compound	functional	remark	result
crystalline CrPd on an a-HfSiO4 substrate, with 4.5 interfacial O atoms per nm²	r2SCAN	a learned potential made the glass	work function Φ of the detached electrode 5.314 eV; rigid work of separation 1.932 J m-2
film of P4/nmm HfSiS(001) on Cm InGa3N4(010) [wurtzite (11-20)]	r2SCAN+rVV10 with HSE06 band edges	this method failed a lab check: a barrier's change between two metals on one substrate	n-type Schottky barrier 0.96 eV; p-type Schottky barrier 1.23 eV
Pm-3m LaCd(100) deposited on I4/mmm HfH2(101)	r2SCAN+rVV10	-	interfacial work of separation 1.76 J m-2; closest atomic contact across the interface 2.44 Å; interfacial contact potential -1.04 eV
P21/c Ba3As14(010)/Amm2 BaTiO3(010) heterointerface	r2SCAN+rVV10 with HSE06 band edges	-	valence-band edge of Ba3As14 above that of BaTiO3 1.99 eV; conduction-band edge of Ba3As14 above that of BaTiO3 0.23 eV
NiGa on diamond(111)	r2SCAN	-	interfacial energy per unit area (γ_int) 3.43 J m-2
Au3In/Ga2AsSb(001)	r2SCAN	-	interfacial energy per unit area (γ_int) 0.28 J m-2
CrB2/4H-SiC(000-1)	r2SCAN with HSE06 band edges	this method failed its lab check	n-type Schottky barrier 0.98 eV; p-type Schottky barrier 2.15 eV
P6/mmm CoSn(0001) deposited on P63/mmc BN(0001)	r2SCAN+rVV10	-	closest atomic contact across the interface 3.20 Å; interface dipole Δ 0.78 eV
Fm-3m Yb(110) deposited on Pm-3m Sr3BiN(110)	r2SCAN+rVV10	this method failed a lab check: work of separation	interfacial work of separation 0.74 J m-2
β-Ga1.5Al0.5O3–β-AlGaO3 heterointerface grown on β-Ga2O3(001)	a dielectric-dependent hybrid + SOC	-	conduction-band edge of β-AlGaO3 above that of β-Ga1.5Al0.5O3 0.494 eV; computed band gap of β-Ga1.5Al0.5O3 5.391 eV; computed band gap of β-AlGaO3 6.044 eV
CuPd(110) bonded to NaF(001)	r2SCAN+rVV10	this method failed a lab check: a work of adhesion's change between two substrates	interfacial work of separation 0.45 J m-2; work of adhesion (limited to the metal's work of cohesion) 0.45 J m-2; contact angle θ 140 °
Fd-3m ZnGa2O4(110) on Fddd Ag2SO4(011)	r2SCAN+rVV10	-	interfacial work of separation 1.33 J m-2; closest atomic contact across the interface 2.01 Å; interface dipole Δ 0.82 eV
Pm-3m TbMg(110) deposited on R-3 TiNb3O6(10-11)	r2SCAN+rVV10	-	closest atomic contact across the interface 2.21 Å; interface dipole Δ -0.39 eV
Ia-3 Lu2O3(110) deposited on Im-3m Nb(110)	r2SCAN+rVV10	carriers leaked into the film; an idealized interface; this method failed its lab check	inverse interface capacitance 1/C_i (ions relaxed) -0.3 m²/F; added EOT (electronic + ionic response) -0.1 Å
film of Pm-3n V3Si(110) on F-43m AlAs(110)	r2SCAN+rVV10 with HSE06 band edges	this method failed a lab check: a barrier's change between two metals on one substrate	n-type Schottky barrier 0.74 eV; p-type Schottky barrier 1.24 eV
film of P4/mmm TiAlN2(001) [rock salt (100)] on I4/m Ba2CaWO6(001)	r2SCAN+rVV10 with HSE06 band edges	this method failed a lab check: a barrier's change between two metals on one substrate	n-type Schottky barrier 1.47 eV; p-type Schottky barrier 2.78 eV